DFT results

We ran PBEsol+SOC on Cd substituting for Fe in LiLa2FeO6 [R-3] (1 in 4) (remark: not the ground state; doubtful: the run may have ended in a false, metastable or unconverged electronic or spin state) and found that its total spin magnetic moment of the cell is 7.952 Bohr magnetons.
When CsLuTe2 [R-3m, #166] is calculated with GGA-PBEsol, the second-order elastic constant C13 is 19.77 GPa, the second-order elastic constant C33 is 60.36 GPa, the second-order elastic constant C44 is 21.25 GPa, the Poisson's ratio (Hill) is 0.250, the polycrystalline longitudinal elastic wave velocity vl is 2.932 km s⁻¹ and the transverse acoustic velocity vT in polycrystalline form is 1.692 km s⁻¹.